Computed values

r2SCAN+rVV10 run on francium copper uranium selenide FrCuUSe₃ in Cmcm, No. 63 finished: electron density-of-states effective mass = 3.7 m_0, effective density of states in the conduction band at room temperature = 1.8e+20 cm⁻³, E(next same-spin CB) − E(lowest CB) = 0.11 eV, spin splitting between the conduction band edges = 0.98 eV, hole effective mass mh* = 6.0 m_0, effective hole mass for density of states calculations = 4.7 m_0
r2SCAN+rVV10 run on SnS in P212121 finished: electron density-of-states effective mass = 1.1 m_0, effective density of states in the conduction band at room temperature = 3e+19 cm⁻³, CB1–CB2 separation = 0.00 eV, hole effective mass mh* = 0.75 m_0, effective hole mass for density of states calculations = 1.6 m_0, NV (300 K) = 5e+19 cm⁻³; vs experiment: SnS (orthorhombic, Pnma): hole mass 0.95 m_e (density-of-states)
r2SCAN+rVV10 run on Cs₂PS₅ in P-1, No. 2 finished: electron density-of-states effective mass = 5.5 m_0, effective density of states in the conduction band at room temperature = 3.2e+20 cm⁻³, CB1–CB2 separation = 0.48 eV, hole effective mass mh* = 3.7 m_0, effective hole mass for density of states calculations = 4.8 m_0, NV (300 K) = 2.6e+20 cm⁻³
r2SCAN+rVV10 run on C₁₆H₁₅FO₄ in P-1, No. 2 finished: electron density-of-states effective mass = 7.8 m_0, effective density of states in the conduction band at room temperature = 5.5e+20 cm⁻³, CB1–CB2 separation = 0.10 eV, effective hole mass for density of states calculations = 16 m_0, NV (300 K) = 1.6e+21 cm⁻³, energy offset between the first and second valence bands = 0.22 eV
r2SCAN+rVV10 run on ordered Hg₀.₅Cd₀.₅S in P3m1, No. 156 finished: electron density-of-states effective mass = 0.078 m_0, effective density of states in the conduction band at room temperature = 5.5e+17 cm⁻³, CB1–CB2 separation = 1.85 eV, hole effective mass mh* = 0.96 m_0, effective hole mass for density of states calculations = 1.5 m_0, NV (300 K) = 4.7e+19 cm⁻³
r2SCAN+rVV10 run on TlDyTe2 in R-3m finished: electron density-of-states effective mass = 3.0 m_0, effective density of states in the conduction band at room temperature = 1.3e+20 cm⁻³, CB1–CB2 separation = 0.53 eV, hole effective mass mh* = 0.22 m_0, effective hole mass for density of states calculations = 0.22 m_0, NV (300 K) = 2.5e+18 cm⁻³
r2SCAN+rVV10 run on Ba2Cu2ThSe5 in C2/m finished: electron density-of-states effective mass = 0.58 m_0, effective density of states in the conduction band at room temperature = 1.1e+19 cm⁻³, CB1–CB2 separation = 0.83 eV, hole effective mass mh* = 1.1 m_0, effective hole mass for density of states calculations = 1.3 m_0, NV (300 K) = 3.7e+19 cm⁻³
r2SCAN run on Pm4N2S3 in C2/m finished: electron density-of-states effective mass = 2.0 m_0, effective density of states in the conduction band at room temperature = 7.2e+19 cm⁻³, CB1–CB2 separation = 1.07 eV, hole effective mass mh* = 0.87 m_0, effective hole mass for density of states calculations = 1.2 m_0, NV (300 K) = 3.4e+19 cm⁻³
r2SCAN run on ordered Rb₀.₂₅Na₀.₅Li₀.₂₅F in Cmcm, No. 63 finished: electron density-of-states effective mass = 0.57 m_0, effective density of states in the conduction band at room temperature = 1.1e+19 cm⁻³, CB1–CB2 separation = 1.09 eV, hole effective mass mh* = 14 m_0, effective hole mass for density of states calculations = 21 m_0, NV (300 K) = 2.4e+21 cm⁻³
r2SCAN+U run on magnesium cobalt manganese oxide MgCoMn₃O₈ in C2/m, No. 12 finished: electron density-of-states effective mass = 2.6 m_0, effective density of states in the conduction band at room temperature = 1.1e+20 cm⁻³, E(next same-spin CB) − E(lowest CB) = 0.45 eV, spin splitting between the conduction band edges = 0.69 eV, hole effective mass mh* = 1.9 m_0, effective hole mass for density of states calculations = 1.8 m_0
r2SCAN+rVV10 run on C₁₅H₁₈N₂ in P-1, No. 2 finished: electron density-of-states effective mass = 5.3 m_0, effective density of states in the conduction band at room temperature = 3.1e+20 cm⁻³, CB1–CB2 separation = 0.00 eV, hole effective mass mh* = 5.1 m_0, effective hole mass for density of states calculations = 7.1 m_0, NV (300 K) = 4.7e+20 cm⁻³
r2SCAN run on ordered Sr₀.₂Ca₀.₈O in C2/m, No. 12 finished: electron density-of-states effective mass = 1.2 m_0, effective density of states in the conduction band at room temperature = 3.5e+19 cm⁻³, CB1–CB2 separation = 1.54 eV, hole effective mass mh* = 1.5 m_0, effective hole mass for density of states calculations = 3.4 m_0, NV (300 K) = 1.6e+20 cm⁻³
r2SCAN run on HNaO₆P₂ in C2/c, No. 15 finished: electron density-of-states effective mass = 0.56 m_0, effective density of states in the conduction band at room temperature = 1.1e+19 cm⁻³, CB1–CB2 separation = 2.18 eV, hole effective mass mh* = 19 m_0, effective hole mass for density of states calculations = 23 m_0, NV (300 K) = 2.7e+21 cm⁻³
r2SCAN+U run on potassium manganese molybdenum oxide K₄MnMo₄O₁₅ in P-3, No. 147 finished: electron density-of-states effective mass = 19 m_0, effective density of states in the conduction band at room temperature = 2.1e+21 cm⁻³, E(next same-spin CB) − E(lowest CB) = 0.01 eV, effective hole mass for density of states calculations = 31 m_0, NV (300 K) = 4.4e+21 cm⁻³, VB1–VB2 splitting in the spin channel of the VBM = 0.00 eV
r2SCAN run on strontium titanium oxide SrTi₂O₅ in Cmcm, No. 63 finished: electron density-of-states effective mass = 3.2 m_0, effective density of states in the conduction band at room temperature = 1.4e+20 cm⁻³, CB1–CB2 separation = 0.00 eV, hole effective mass mh* = 1.2 m_0, effective hole mass for density of states calculations = 3.7 m_0, NV (300 K) = 1.8e+20 cm⁻³
r2SCAN run on BIn₂O₁₂P₃ in P6₃/m, No. 176 finished: electron density-of-states effective mass = 0.57 m_0, effective density of states in the conduction band at room temperature = 1.1e+19 cm⁻³, CB1–CB2 separation = 1.32 eV, hole effective mass mh* = 12 m_0, effective hole mass for density of states calculations = 12 m_0, NV (300 K) = 1.1e+21 cm⁻³